Simulation summary

Cl on N's site in a stack of monoclinic ZrO2(010) between TiN(001) electrodes with 5.5 more O per nm², in the interfacial atomic layer of the electrode at interface 1, 5 Ti nearest neighbours, areal density 9.2×10¹³ cm⁻²; hybrid DFT (HSE06) (remark: one site in one model; includes a wider rearrangement of the stack; another form of the defect shifts it differently; only its sign was checked against measurements); change in electron barrier height, ΔΦB,n (positive = higher EWF) -0.05 eV
free-standing wz-ZnO(10-10) (bulk space group P6_3mc, thickness of 6 cation layers), clean surface; r2SCAN+rVV10 (remark: not checked against measurements; the k-mesh can miss a band edge); EA (bulk band edge, mean of both faces) 5.08 eV
surface reaction HCOOH(ads) + Br(ads) → HCOO(ads) + HBr(ads) on Mo(110) bearing 5.3 preadsorbed Br per nm², 1.12 nm² of surface per periodic cell; RPBE//rev-vdW-DF2 (remark: the layer rearranges into a higher form than its reference, and a lower one may exist); barrier height from the separately adsorbed reactants 1.19 eV; transition-state energy relative to the separately adsorbed products 0.51 eV; coverage-induced shift of the transition-state energy from its clean-surface value, both relative to the gas phase 1.32 eV
a-InGaZnO4 (low density, 5.53 g/cc), O atom (bonded to 1 In and 3 Zn; 3.95 Å from the defect) at an O vacancy (charge 0; the missing O was bonded to 1 Ga and 2 Zn; nearest metals Zn at 1.7 Å, Ga at 1.9 Å, Zn at 2.5 Å, Zn at 3.3 Å and Ga at 3.8 Å); DFT (r2SCAN) (remark: such values missed their lab check; a learned potential made the glass; it may ionize in a larger cell); ¹⁷O quadrupole coupling constant (C_Q) 1.86 MHz; electric-field-gradient (EFG) asymmetry η 0.62
amorphous Al2O3 surface with an OH density of 7.2 nm⁻², reaction OH* + imidazole → N2C3H3* + H2O, cell footprint 1.11 nm²; r2SCAN+rVV10 (remark: one patch of a glass that a learned potential made; other bonds change too; the slab has a lower form); interatomic distance across the newly formed Al–N bond in the relaxed product 1.97 Å
bare (0001) face of ruthenium, reaction Hf(NMe2)4 → Hf(NMe2)3* + NMe2* (Hf(NMe2)4 = tetrakis(dimethylamido)hafnium) at a full inhibitor layer of thiophene (bound by thiophene → C4H4S*; 2.5 per nm²), 1.57 nm² surface unit cell, gas-phase pressure of 10 Pa; transition-state theory on r2SCAN+rVV10 (remark: not checked against measurements; from a constrained structure, not a true saddle; with estimated vibrations); log10 of the site-normalised net rate (s⁻¹) at 150 °C, parallel reactions not considered -25.3; log10 of the site-normalised net rate (s⁻¹) at 250 °C, parallel reactions not considered -21.7; log10 of the site-normalised net rate (s⁻¹) at 350 °C, parallel reactions not considered -19.3
gaseous Co(NMe2)2, name: bis(dimethylamido)cobalt; B2GP-PLYP-D3(BJ)//ωB97X-D3(BJ) (remark: not checked against measurements; a ground state's spin is unsure); adiabatic IE 6.39 eV
wurtzite-type ZnS with cadmium substituted on 25% of the cation sites, zero pressure, one Zn36Cd12S48 SQS; r2SCAN+rVV10 (remark: the same calculation in HSE06 missed its lab check); calculated band gap (counting any defect levels) 2.36 eV
oxygen interstitial defect in a-Ga-Zn-O, Ga/Zn = 2/1, at a site where it rests at charge 0 as a peroxide ion, with O bonded to Ga at 1.89 Å, Ga at 2.00 Å, Zn at 2.45 Å, and O bonded to Zn at 1.97 Å, Ga at 2.07 Å; DFT (r2SCAN) (remark: a learned potential made the glass; not checked against measurements, and a related check on crystals missed; the RPA puts such levels lower in energy; one site in one model); transition level ε(2-/0) measured down from the CBM 1.19 eV
gas-phase dissociative ionization e⁻ + SiH3(CH2Ph) → SiH3⁺ + CH2Ph + 2 e⁻; ωB97M-V//ωB97X-D3(BJ) (remark: not checked against measurements); thermochemical threshold at 0 K 11.23 eV
(O2)_i in a-InGaO (In:Ga = 1:5), q = 0, O2 (triplet), no M–O bonds (M = metal); DFT (r2SCAN) (remark: a learned potential made the glass); d(O–O) 1.212 Å; highest harmonic vibrational frequency of the defect atoms (host fixed) 1540 cm⁻¹; Bader charge averaged over those O atoms -0.07 e
the aqueous oxidation of the Ge-Ge bond of GeH(GeH3)(SiH3)-GeH3 (a cluster model of SiGe) by H2O2, 3 further explicit waters, etchant at 1 mol/L, one-step oxidation; r2SCAN-D4/SMD//B3LYP-D4 (remark: this method missed its lab check; the change with temperature is unreliable; B3LYP-D4 and ωB97M-V disagree, so the saddle may be misplaced; ωB97M-V's barriers for Ge and SiGe are far above those from measured etch rates); log10 k (Eyring, per bond, k in s⁻¹, 80 °C, 1 M etchant) -5.6
WF6 adsorbed on amorphous SiO2 with 4.1 Si-CH3 per nm², coverage 0.69 per nm², intact; r2SCAN+rVV10 (remark: one small patch, and a learned potential made the glass); minimum non-bonding separation of adsorbate W from surface H 3.41 Å; largest W-F bond length change, adsorbed minus free molecule 0.008 Å
c-silicon, Zn_Si-N_Si associate, charge 0, spin 1/2, about Cs symmetry, nucleus: Si with 4 Si at 2.36 to 2.38 Å, 3.86 Å from the atom with the most spin, mean of 2 alike; hybrid DFT (HSE06); Voronoi spin population of the atom 0.032 electrons; integrated s spin density inside the atomic PAW sphere 0.002 electrons; site-projected net spin of p character (PAW sphere) 0.013 electrons; d-projected spin magnetization within the atom's PAW sphere 0.001 electrons
gas-phase reaction La(NEtMe)3 → LaH(NEtMe)2 + MeN=CHMe; transition-state theory on r2SCAN-D4//PBE0-D3(BJ) (remark: not checked against measurements; the saddle lies below the separated products); log10 of the high-pressure-limit rate constant in s⁻¹ at 200 °C 0.6; log10 of the high-pressure-limit rate constant in s⁻¹ at 300 °C 4.0; log10 of the high-pressure-limit rate constant in s⁻¹ at 400 °C 6.0
YAG (yttrium aluminum garnet), Ni_Al defect, substitutional site 16a, coordination number 6 with O ligands, mean bond length at the site 1.92 Å; hybrid DFT (HSE06); shortest Ni–O separation, defect charge +1 1.88 Å; off-centre displacement of the Ni atom at charge +1 0.00 Å; shortest Ni–O separation, defect charge 0 1.91 Å; off-centre displacement of the Ni atom at charge 0 0.00 Å; shortest Ni–O separation, defect charge -1 2.07 Å; off-centre displacement of the Ni atom at charge -1 0.00 Å
tetragonal rutile stannic oxide, Zn_i defect, under the most favourable growth conditions for the dopant, Δμ_Zn = -0.48 eV relative to the elemental phase; r2SCAN with HSE06 band edges (remark: a lower state may be missing; not checked against measurements); formation energy in the +2 charge state with the Fermi level at the valence band maximum -3.48 eV; formation energy (EF = Eg/2) -0.63 eV
free-standing (001) slab of polar orthorhombic (Pca21) ZrO2 with 4 cation layers, c as the polar axis, unpassivated, surface polarity assigned as cleaved; HSE06 on r2SCAN+rVV10 geometries (remark: not checked against measurements); ΔE_bulk of the parent phase relative to the m-phase (P21/c) 62.7 meV per cation
Ir(111), with a quarter layer of O in fcc hollows (2×2), intact adsorbed NH2, coverage 0.98 per nm²; r2SCAN on r2SCAN+rVV10 geometries; surface work function in the presence of the adsorbate 5.17 eV
oxygen interstitial in an tungsten(110)/amorphous HfO2/tungsten(110) stack, 1.2 Å from the outermost atomic plane of the electrode at interface 1, 8.8×10¹³ cm⁻²; DFT (r2SCAN) (remark: one site in one model); electron transfer to the electrode from the defect (QTAIM/Bader), number of electrons -1.08; nearest-neighbor distance of the O atom, to W 2.03 Å; Bader charge of the O atom -1.26 e
La on Hf's site in a stack of monoclinic HfO2(010) between TiN(001) electrodes with 3.7 more O per nm², at interface 1, 2.8 Å from the electrode's outer plane, bonded to 6 O, 9.4×10¹³ per cm²; DFT-PBEsol (remark: one site in one model; not checked against measurements); defect formation energy at the Fermi energy of the electrode relative to double-hcp lanthanum and hcp hafnium 0.25 eV
gas-phase dissociation SbCl2(NMe2)⁺ → SbCl2⁺ + NMe2; ωB97M-V//ωB97X-D3(BJ) (remark: not checked against measurements); 0 K dissociation energy 2.57 eV
Ru ad-cluster of 6 atoms on Ta(110), energetically best arrangement flat on the substrate; r2SCAN+rVV10; shortest Ru-Ru internuclear distance in the cluster 2.84 Å; nearest-neighbor distance to a surface Ta atom 2.41 Å; Bader net charge on the supported cluster (positive = electron-deficient) -4.99 e; net spin magnetisation of the cluster by Hirshfeld partitioning 0.0 μ_B; cluster adhesion energy referenced to the unrelaxed gas-phase cluster in its supported shape (positive means bound) 33.80 eV
extra ruthenium atom in sp² amorphous BN, q = 0, ensemble mean over amorphous models, lowest-energy site in each; r2SCAN+rVV10 on r2SCAN geometries (remark: not checked against measurements; the glass is a bond-switching model; the glass settled further in some cells); solution energy relative to bulk Ru 2.33 eV; E_sol (ref. free Ru atom) -4.34 eV